Simulation summary

galena (PbS) (Fm-3m), (0 0 1) face, 18.0 Å film
functional: DFT (LDA)
remark: doubtful: it includes the strain energy of another functional's geometry
surface energy: 0.30 J/m²

Rh1 Ru11 (Amm2), neutral ruthenium vacancy (VRu) (site 7 of 8), 36-atom cell, Ru-rich
functional: MACE-MPA-0 (machine-learned potential)
formation energy: 2.74 eV

MoS2, neutral Mo vacancy in a sheet, under +1.5% of biaxial strain in its plane, 36-atom cell
functional: DFT-PBE
electron affinity: 5.55 eV

MgSiO3 (C2/m), neutral F interstitial, 30-atom cell
functional: DFT-HSE06
remark: doubtful: the run may have ended in a false, metastable or unconverged electronic or spin state
calculated widest gap near the Fermi level: 3.713 eV
calculated gap between filled and empty levels: 0.000 eV
net spin moment of the cell: 0.000 μB
largest spin moment on one atom: 0.000 μB
observed: undoped MgSiO3 (enstatite, Pbca): band gap 8.8 eV (300 K, normal-incidence specular reflectance)

Al6 Lu1 Th1 (P-6m2), (11-20) face, 6.3 Å film
functional: DFT-PBEsol
surface energy: 1.53 J/m²

In1 Sb1 Se2 Te1 (Cm)
functional: PET-OMAD-S (machine-learned potential)
remark: doubtful: it includes the strain energy of another functional's geometry
formation energy: -0.30 eV per atom

anatase HfO2 (I41/amd), (1 0 0) face, 6.0 Å film
functional: DFT-PBEsol
surface energy: 1.19 J/m²

Ga3 In1 S4 (P3m1), phosphorus incorporated on the sulfur sublattice (PS) (site 2 of 4), 1 in 16
functional: r2SCAN+rVV10
remark: doubtful: it includes the strain energy of another functional's geometry
substitution energy: 1.89 eV

Al3 Pt2 (P-3m1)
functional: DFT-PBEsol
density of states within about 0.2 eV of the Fermi level: 0.174 states/eV per atom

Mo1 O6 V3 (R3)
functional: DFT-PBEsol
density of states within about 0.4 eV of the Fermi level: 0.475 states/eV per atom
spin polarisation near the Fermi level: 16.69 %
largest spin moment on one atom: 0.963 μB

Al3 Ga1 S6 (Cm), (0 1 0) face, 3.6 Å film
functional: DFT-r2SCAN
electron affinity: 3.77 eV

Al3 As3 Ga2 Sb2 (R3m)
functional: DFT-PBEsol
formation energy: -0.22 eV per atom

Fe1 Sb2 (Pnnm), (0 0 1) face, 7.8 Å film
functional: DFT-PBE
remark: doubtful
work function: 4.04 eV

Ba1 F4 Sr1 (R-3m), (11-20) face, 4.3 Å film
functional: DFT-PBEsol
ionization potential: 6.92 eV

Ba1 O6 Ta3 (R3m), hafnium incorporated on the tantalum sublattice (HfTa), 16.7% Hf
functional: RPBE
density of states within about 0.4 eV of the Fermi level: 0.334 states/eV per atom

rhombohedral Sb, (11-20) face, 6.6 Å film
functional: DFT-PBE
electron affinity: 4.38 eV